* SrNi2Ga2 in I4/mmm, #139: r2SCAN Sr 4d partial density of states at the Fermi level per eV per Sr atom 0.41, Ni 3d partial density of states at the Fermi level per eV per Ni atom 0.77, Ga 4s partial density of states at the Fermi level per eV per Ga atom 0.050, Ga 4p partial density of states at the Fermi level per eV per Ga atom 0.56
* RbCrReO6 in C2: r2SCAN+U magnetic moment per atom 0.22 μB/atom
* Ca2MnSnCl8 in P2/m, #10: r2SCAN+U+rVV10 heat of formation -2.03 eV atom⁻¹
* Rb3LiSi4 in Pnma, #62: r2SCAN average Bader volume per Rb atom 31.5 Å^3, average Bader volume per Li atom 4.1 Å^3, average Bader volume per Si atom 37.6 Å^3
* Ba5Sb2OS in P4/mmm: r2SCAN+rVV10 Pugh's ductility index (B/G) 1.70, speed of sound (longitudinal) 3.74 km/s, transverse acoustic velocity 2.14 km/s, mean sound velocity vm 2.38 km/s, θ_Debye 215 K, κL,min 0.41 W m-1 K-1
* TiTa2Ru5B2 in P4/mbm: r2SCAN heat of formation -0.66 eV atom⁻¹
* BaEuAg2S2F2 in P4mm, #99: r2SCAN DOS(EF) 0.24 per eV per atom
* Ba2InReO6 in Fm-3m: r2SCAN slope of ln(magnetic moment) vs. ln(volume) 0.07, hydrostatic bulk modulus 162 GPa